According to DFT (r2SCAN), Co_{Ru} (site 4 of 7) in Ir5Ru7 (P3m1) (4.76% Co) has a density of states within about 0.4 eV of the Fermi energy of 0.872 states/eV per atom.
At the DFT (PBEsol) level, Mg_{In} in Sn2InNi3 (P6/mmm) (1 in 6) shows a density of states within about 0.4 eV of the Fermi energy of 0.430 states/eV per atom.
According to HISS, Cu2ScSi (Cmcm) has a density of states within about 0.4 eV of the Fermi energy of 0.322 states/eV per atom.
According to DFT (PBEsol), Fe_{Ni}^× in NiFe2Mn (P3m1) (36-atom cell) has a density of states within about 0.4 eV of the Fermi energy of 1.294 states/eV per atom, a spin polarization near EF of -2.15 %, a total spin magnetic moment of the cell of 10.22 μ_B and a maximum site-projected spin moment of 1.911 μ_B.
According to optPBE-vdW, Sb_{Al} (site 1 of 3) in ZrGa2-type Al2Ti (1 in 24) has a density of states within about 0.4 eV of the Fermi energy of 0.480 states/eV per atom.
According to DFT (r2SCAN), W substituting for Mo in MoNi2Si3 (R3m) (1 in 4) has a density of states within about 0.4 eV of the Fermi energy of 0.394 states/eV per atom.
According to optB88-vdW, In_{Sc}^× (site 1 of 2) in InSc4GeC2 (P-6m2) (32-atom cell) has a density of states within about 0.4 eV of the Fermi energy of 0.421 states/eV per atom.
At the hybrid DFT (HSE06) level, Pb_{Nb} (7-fold site) in Nb5Se4 (I4/m) (1 in 15) shows a density of states within about 0.4 eV of the Fermi energy of 0.388 states/eV per atom.
According to rVV10, a neutral Se vacancy (site 2 of 3) in PdNb2Se6 (C2/m) (27-atom cell) has a density of states within about 0.4 eV of the Fermi energy of 0.299 states/eV per atom.
At the DFT (r2SCAN) level, Co2C (Pnnm) shows a density of states within about 0.4 eV of the Fermi energy of 1.000 states/eV per atom.
According to DFT (r2SCAN), a neutral O interstitial in Fe3Ni20B6 (Fm-3m) (29-atom cell) has a density of states within about 0.4 eV of the Fermi energy of 0.748 states/eV per atom, a spin polarization near EF of -25.95 %, a total spin magnetic moment of the cell of 14.15 μ_B and a maximum site-projected spin moment of 3.256 μ_B.
At the SOGGA11 level, As_{Ga} in GaTa2C MAX phase (P6_3/mmc) (1 in 8) shows a density of states within about 0.4 eV of the Fermi energy of 0.392 states/eV per atom.
At the vdW-DF3-opt2 level, Cd substituting for Ca in CaPtAl2 (R3m) (1 in 8) (remark: doubtful) shows a density of states within about 0.4 eV of the Fermi energy of 0.384 states/eV per atom.
According to DFT (PBEsol), Hf3Co2Cu (P4/mmm) has a density of states within about 0.4 eV of the Fermi energy of 0.902 states/eV per atom.
According to DFT (LDA), Sn4SiGe5 (Cm) has a density of states within about 0.4 eV of the Fermi energy of 0.068 states/eV per atom.
At the hybrid DFT (HSE06) level, HfCu2P2 (C2/m) shows a density of states within about 0.4 eV of the Fermi energy of 0.087 states/eV per atom.
At the hybrid DFT (HSE06) level, Pb substituting for Al in Cu2AlS3 (Cc) (1 in 6) shows a density of states within about 0.4 eV of the Fermi energy of 0.374 states/eV per atom.
At the r2SCAN+SOC level, Cd_{In} in In2RuY6 (P31m) (1 in 6) shows a density of states within about 0.4 eV of the Fermi energy of 1.130 states/eV per atom.
At the DFT (LDA) level, Y4In2O (I4/mmm) shows a density of states within about 0.4 eV of the Fermi energy of 0.601 states/eV per atom.
According to DFT (PBEsol), Al3Mo5 (I4/mcm) has a density of states within about 0.4 eV of the Fermi energy of 0.600 states/eV per atom.
According to DFT (r2SCAN), Al5Rh6Hf (Cmmm) has a density of states within about 0.4 eV of the Fermi energy of 0.387 states/eV per atom.
According to LDA (VWN), Ga8RuU2 (P4/mmm) (remark: not the ground state) has a density of states within about 0.4 eV of the Fermi energy of 1.242 states/eV per atom, a spin polarization near EF of 29.14 % and a maximum site-projected spin moment of 1.191 μ_B.
According to SCAN, AgPd7 (Fm-3m) has a density of states within about 0.4 eV of the Fermi energy of 1.321 states/eV per atom.
At the DFT (r2SCAN) level, Y2Ge (P31m) shows a density of states within about 0.4 eV of the Fermi energy of 1.089 states/eV per atom.
At the GFN1-xTB (tight binding) level, F_{S} in TiS (P6_3/mmc) (1 in 18) shows a density of states within about 0.4 eV of the Fermi energy of 3.201 states/eV per atom.
According to OFR2, V_{Cu}^× in Zn3Cu2Hf3 (P-62m) (24-atom cell) has a density of states within about 0.4 eV of the Fermi energy of 0.811 states/eV per atom.
At the r2SCAN+SOC level, Ga_{Al} (next to 12 Sc) in Al3Sc5 (C2/m) (1 in 12) shows a density of states within about 0.4 eV of the Fermi energy of 0.932 states/eV per atom.
According to DFT (r2SCAN), Lu_{Pt} in PtTe2 (P-3m1) (1 in 9) has a density of states within about 0.4 eV of the Fermi energy of 0.363 states/eV per atom.
According to MS1, Ga3ZnHf3 (C2/m) has a density of states within about 0.4 eV of the Fermi energy of 0.490 states/eV per atom.
According to r2SCAN+SOC, a neutral Nb vacancy (next to 3 C and 3 N) in TaNb3C2N2 (P-6m2) (32-atom cell) has a density of states within about 0.4 eV of the Fermi energy of 0.311 states/eV per atom.
According to DFT (r2SCAN), Bi_{Sb} (site 3 of 3) in CuPd3Sr2Sb4 (P-4m2) (1 in 16) has a density of states within about 0.4 eV of the Fermi energy of 0.380 states/eV per atom.
At the DFT (LDA) level, Fe substituting for Ta (3-fold site) in Ta4AlC3 (P63/mmc) (12.5% Fe) shows a density of states within about 0.4 eV of the Fermi energy of 0.264 states/eV per atom.